Crystal & Case & Method & Remark & Result \\
\hline
Zr$_{5}$Si$_{3}$ contact on Si (110), with interfacial N & - & DFT-r2SCAN & - & interface energy 0.17 J/m² \\
cubic BaZrO$_{3}$ (100) with an orthorhombic RuB$_{2}$ (001) overlayer & - & r2SCAN+rVV10 with HSE06 band edges & this method failed a lab check: a barrier's change between two metals on one substrate & electron barrier 1.61 eV; hole barrier 3.07 eV \\
S in place of Si at the interface of WSi2(110) on Si(001) & 1.12×10¹⁴ per cm² & DFT-r2SCAN & an idealized interface; this method failed its lab check & electron barrier 0.71 eV; hole barrier 0.07 eV \\
monoclinic Nb$_{2}$O$_{5}$ (100) grown on rhombohedral MgTiO$_{3}$ (01-12) & - & r2SCAN+rVV10 & - & work of separation 2.52 J/m²; shortest distance across 1.91 Å; interface dipole 1.62 eV \\
tetragonal Ga$_{2}$AsP (112) [zincblende (110)] covered by tetragonal CuAlSe$_{2}$ (110), fit 2 & - & DFT-HSE06 & not checked against measurements & valence offset (film less substrate) -0.38 eV; conduction offset (film less substrate) 0.16 eV \\
Pt (111)–YF$_{3}$ (111) interface & - & r2SCAN+rVV10 & - & spacing 2.12 Å \\
SiO$_{2}$ (001) (I-42d) covered by tetragonal Ba$_{2}$ZrO$_{4}$ (001) & - & r2SCAN+rVV10 with HSE06 band edges & - & valence offset (film less substrate) 2.34 eV; conduction offset (film less substrate) -0.88 eV \\
ZrNi3 on BAs(001) & - & DFT-r2SCAN & - & interface energy 0.86 J/m² \\
scandium sitting on gallium or indium sites where the In$_{0.25}$Ga$_{0.75}$As layer meets the underlying GaAs(001) & sheet concentration of 1.56×10¹⁴ atoms/cm² & DFT-HSE06 & - & segregation energy (from the interior of GaAs) -0.26 eV; segregation energy (from the interior of In0.25Ga0.75As) 0.05 eV; partition energy (inside In0.25Ga0.75As less inside GaAs) -0.31 eV; shift of the band offsets (In0.25Ga0.75As less GaAs) 0.01 eV \\
hexagonal Ho (10-10) grown on orthorhombic PtSi (011) & - & r2SCAN+rVV10 & - & work of separation 4.13 J/m²; shortest distance across 2.84 Å; contact potential -1.48 eV \\
Ibam V6Si5(010) on R-3c Al2O3(01-12) & - & r2SCAN+rVV10 with HSE06 band edges & this method failed a lab check: a barrier's change between two metals on one substrate & electron barrier 3.67 eV; hole barrier 4.52 eV \\
cubic RuSi (100) with an orthorhombic Co$_{2}$Si (001) overlayer & - & r2SCAN+rVV10 with HSE06 band edges & this method failed a lab check: a barrier's change between two metals on one substrate & electron barrier 0.43 eV; hole barrier 0.27 eV \\
cubic ZnS (100) covered by cubic GaP (100), fit 2 & - & r2SCAN+rVV10 & this method missed its lab check & conduction offset (film less substrate) -0.41 eV \\
cubic AlP (110) with a tetragonal MoB (001) overlayer & - & r2SCAN+rVV10 with HSE06 band edges & this method failed a lab check: a barrier's change between two metals on one substrate & electron barrier 0.35 eV; hole barrier 1.91 eV \\
tetragonal CdSnP$_{2}$ (101) covered by tetragonal CdGeAs$_{2}$ (101), fit 2 & - & DFT-HSE06 & not checked against measurements & valence offset (film less substrate) 0.41 eV; conduction offset (film less substrate) -0.34 eV \\
orthorhombic MoO$_{3}$ (100) grown on cubic Cs$_{2}$TeBr$_{6}$ (100) & - & r2SCAN+rVV10 & - & work of separation 0.20 J/m²; shortest distance across 3.33 Å; interface dipole 1.59 eV \\
Zr$_{5}$Ge$_{3}$ contact on CdSe (0001) & - & DFT-r2SCAN & - & interface energy -0.83 J/m² \\
orthorhombic InS (100) grown on cubic LaAlO$_{3}$ (110) & - & r2SCAN+rVV10 & - & work of separation 0.66 J/m²; shortest distance across 2.10 Å; interface dipole 0.52 eV \\
P63/mmc Ho(0001) on Fd-3m LaRu2(111) & - & r2SCAN+rVV10 & - & work of separation 3.16 J/m²; shortest distance across 2.38 Å; contact potential 0.59 eV \\
F-43m AlSb(111)B on I4/mcm BaTe2(100) & - & r2SCAN+rVV10 & - & work of separation 1.01 J/m²; shortest distance across 2.61 Å; interface dipole 0.72 eV \\
tetragonal CuInS$_{2}$ (103) covered by tetragonal CuAlS$_{2}$ (103) & - & r2SCAN+rVV10 with HSE06 band edges & not checked against measurements & valence offset (film less substrate) -0.33 eV; conduction offset (film less substrate) 1.62 eV \\
NbCr$_{2}$ contact on GaN (000-1) & - & DFT-r2SCAN & - & interface energy 1.45 J/m² \\
hexagonal BeO (0001)A grown on hexagonal MoS$_{2}$ (0001) & - & r2SCAN+rVV10 & - & shortest distance across 2.97 Å; interface dipole 0.07 eV \\
tetragonal AlInP$_{2}$ (100) [zincblende (110)] covered by tetragonal InGaP$_{2}$ (112) [zincblende (110)], fit 3 & - & r2SCAN+rVV10 & not checked against measurements & valence offset (film less substrate) 0.24 eV; conduction offset (film less substrate) -0.18 eV \\